First-principles data

Compound, Case, Functional, Remark, Sliding energy measured from the AbbA BccB registry [meV per unit cell], Interlayer separation measured between the facing planes of atoms [Å]
bilayer of GaSe-type Ga2SSe (Se-Ga-Ga-S from the bottom) on GaS in AbbA AbbA stacking, "stacking listed bottom to top, anions in uppercase, layers strained to a common in-plane lattice constant", optB86b-vdW, not checked against measurements; sensitive to the choice of valence shells, 61.75, 3.793